DFT results

compound; symmetry; case; functional; work function [eV]; observed
Mn3Rh4PdAgIn3 (100) surface; I-4m2, no. 119; -; DFT-r2SCAN; 4.34; -
MgCuGe (111) surface; P4/nmm, no. 129; -; DFT-r2SCAN; 4.38; -
Ni8Ir18Sn (310) surface; Immm, no. 71; spin polarisation off; DFT-r2SCAN; 4.94; -
Nb4Al; Fmmm; (117) surface; DFT-r2SCAN; 4.13; -
CaCo2Si2 (105) surface; I4/mmm, no. 139; spin polarisation off; DFT-r2SCAN; 3.26; -
Ga5GeBiAs3 (010) surface; Cm, no. 8; -; DFT-r2SCAN; 4.81; -
Zr2GaSi3 (102) surface; Pmma, no. 51; -; DFT-r2SCAN; 4.44; -
TiFeIr2 (111) surface; Fm-3m, no. 225; -; DFT-r2SCAN; 3.67; -
ScW2AlB4 (10-16) surface; P6_3/mmc, no. 194; -; DFT-r2SCAN; 4.31; -
HfMo7; C2/m; (10-1) surface; DFT-r2SCAN; 4.46; -
TiTa2C2 (0001) surface; R-3m, no. 166; -; DFT-r2SCAN; 5.03; -
Ho3Pt2 (0001) surface; R-3, no. 148; -; DFT-r2SCAN; 3.36; -
CaInN (001) surface; Pmma, no. 51; -; DFT-r2SCAN; 3.74; -
Zr30BeIn4CBi18 (10-10) surface; P31m, no. 157; -; DFT-r2SCAN; 4.03; -
C49 zirconium disilicide (111) surface; -; -; DFT-r2SCAN; 4.00; ZrSi2 (Cmcm): work function = 3.95 eV
ReB2-type WB2; P63/mmc; (20-21) surface; DFT-r2SCAN; 4.50; -
RbTa2W2N5; P-6m2; (0001) surface; DFT-r2SCAN; 2.23; -
Zr3Nb2MnGe3 (132) surface; Immm, no. 71; -; DFT-r2SCAN; 4.23; -
SmNi4Si (131) surface; Cmmm, no. 65; spin polarisation off; DFT-r2SCAN; 4.04; -
LaCeNiCu2 (010) surface; Cmcm, no. 63; -; DFT-PBEsol; 2.75; -
Hf2ReIr (111) surface; Fm-3m, no. 225; -; DFT-r2SCAN; 3.90; -
Zr4MoC4N; P63/mmc; (10-12) surface; DFT-r2SCAN; 3.65; -
Zr4Sb2O (001) surface; I4/mmm, no. 139; -; DFT-r2SCAN; 3.34; -
B31 nickel monosilicide (111) surface; -; spin polarisation off; DFT-PBEsol; 4.76; NiSi (Pnma): work function = 4.84 eV
Ti3Al7 (11-1) surface; C2/m, no. 12; -; DFT-PBEsol; 4.48; -
Ba4MnCu4Ga (001) surface; P2/m, no. 10; -; r²SCAN+rVV10; 2.65; -
Ba2Th5S7 (001) surface; I4/mmm, no. 139; -; r²SCAN+rVV10; 2.56; -
ThNi2Ir3; P6/mmm; (11-22) surface, no spin; DFT-r2SCAN; 4.32; -
Heusler ScPd2Sn (110) surface; Fm-3m, no. 225; -; DFT-r2SCAN; 4.01; -
Li4RhH4 (001) surface; I4/m, no. 87; -; DFT-r2SCAN; 3.01; -
ordered K0.25Na0.75 (10-10) surface; P6_3/mmc, no. 194; -; DFT-r2SCAN; 2.34; -
Pt3Ag2Au4 (13-1) surface; C2/m, no. 12; -; r²SCAN+rVV10; 5.25; -